DFT results

At the r²SCAN shifted to the HSE06 gap + SOC level, the lanthanum bismuth vanadium oxide LaBiV2O8 (I-4m2, no. 119) shows a zero-frequency electronic refractive index of 2.16, an ε_∞ of 4.65, a refractive index at a wavelength of 589 nm of 2.23, a long-wavelength Δn of 0.208, a birefringence at 589 nm of 0.234 and an Abbe value of 21. According to r²SCAN+rVV10 shifted to the HSE06 gap, the strontium calcium tin selenide SrCa2SnSe4 (P2/m, no. 10) has a zero-frequency electronic refractive index of 2.61, an ε_∞ of 6.81, a refractive index at a wavelength of 589 nm of 2.87, a long-wavelength Δn of 0.042, a birefringence at 589 nm of 0.070 and a direct absorption onset at α = 1 μm⁻¹ of 2.50 eV. According to r²SCAN shifted to the HSE06 gap, langbeinite-type Be3Mg2K2F12 has a zero-frequency electronic refractive index of 1.35, an ε_∞ of 1.83, a refractive index at a wavelength of 589 nm of 1.36, an Abbe value of 130, a direct absorption onset at α = 1 μm⁻¹ of 9.89 eV and a computed absorption onset relative to the band gap of 0.42 eV. At the r²SCAN shifted to the HSE06 gap level, Ruddlesden–Popper Cd2K3F7 (I4/mmm, no. 139) shows a zero-frequency electronic refractive index of 1.44, an ε_∞ of 2.08, a refractive index at a wavelength of 589 nm of 1.45, a long-wavelength Δn of 0.002, a birefringence at 589 nm of 0.002 and an Abbe value of 76. At the r²SCAN shifted to the HSE06 gap level, the potassium copper palladium sulfide KCuPdS5 (P2_1/m, no. 11) shows a zero-frequency electronic refractive index of 2.74, an ε_∞ of 7.48, a refractive index at a wavelength of 589 nm of 3.97, a long-wavelength Δn of 0.144, a birefringence at 589 nm of 1.233 and a direct absorption onset at α = 1 μm⁻¹ of 2.07 eV. At the r²SCAN shifted to the HSE06 gap level, AgNa5Ge2S7 (C2/c, no. 15) shows a zero-frequency electronic refractive index of 2.11, an ε_∞ of 4.46, a refractive index at a wavelength of 589 nm of 2.21, a long-wavelength Δn of 0.076, a birefringence at 589 nm of 0.086 and an Abbe value of 15. According to r²SCAN shifted to the HSE06 gap, Ag3RhF6 (Fmmm) has a zero-frequency electronic refractive index of 1.81, an ε_∞ of 3.26, a refractive index at a wavelength of 589 nm of 1.86, a long-wavelength Δn of 0.135, a birefringence at 589 nm of 0.172 and a direct absorption onset at α = 1 μm⁻¹ of 3.20 eV. According to r²SCAN shifted to the HSE06 gap, Ba3SrRu2O9 (P-3m1) has a zero-frequency electronic refractive index of 2.35, an ε_∞ of 5.51, a refractive index at a wavelength of 589 nm of 2.54, a long-wavelength Δn of 0.008, a birefringence at 589 nm of 0.005 and a direct absorption onset at α = 1 μm⁻¹ of 2.94 eV.